Computed values

## SnS<sub>2</sub> (Fd-3m), -3.6% [001] uniaxial strain
RS-DDH results
calculated band gap: 2.1 eV
experiment: unstrained SnS2 (P-3m1): band gap = 2.2 eV (298 K, direct)

## Y<sub>3</sub>ZrCo<sub>6</sub>Al<sub>2</sub> (R3m)
DFT-PBEsol results
longitudinal speed of sound in a polycrystal: 5.246 km/s
transverse speed of sound in a polycrystal: 2.660 km/s
elastic Debye temperature: 359.9 K

## WPt2 (I4/mmm)
optB86b-vdW results
formation energy: -0.2 eV per atom

## AuCd<sub>2</sub>AlSe<sub>4</sub> (I-42m)
DFT-PBEsol results
bulk modulus: 60 GPa

## Mg<sub>2</sub>Cd<sub>2</sub>HgSeTe<sub>4</sub> (Cm)
PET-OMAD-S (machine-learned potential) results
formation energy: -0.5 eV per atom

## Sc2FeCuCo4C2 (I4/mmm), at 8 GPa
WC results
volume: 11 Å³ per atom

## CsPbSbBr<sub>6</sub> (P312)
DFT-r2SCAN results
density: 3.918 g/cm³
mean distance to the nearest neighbour: 2.942 Å
lattice constant a: 7.588 Å
lattice constant c: 8.001 Å
mean distance from the Pb site to its 6 nearest neighbours: 3.038 Å

## TaRuGe (P-6m2)
PBEsol+SOC results
calculated band gap: 0.0 eV

## moganite (SiO<sub>2</sub>) (C2/c), +1.5% (010) biaxial strain
DFT-PBEsol results
energy relative to the unstrained cell: 1.304 meV/atom
mean in-plane stress, positive in tension: 1.027 GPa

## Sn2GePb5 (Pm), +1.5% biaxial strain in the (001) plane
PET-OMat-S (machine-learned potential) results
remark: without LO-TO splitting
highest zone-center phonon frequency: 156 cm⁻¹

## alpha-SrSiO3 (C2/c), +1.6% biaxial strain in the (100) plane
DFT-r2SCAN results
energy relative to the unstrained cell: 3.693 meV/atom
mean in-plane stress, positive in tension: 2.423 GPa

## Sr<sub>2</sub>VWO<sub>6</sub> (Fm-3m)
DFT-HSE06 results
remark: not the ground state; doubtful
volume: 12 Å³ per atom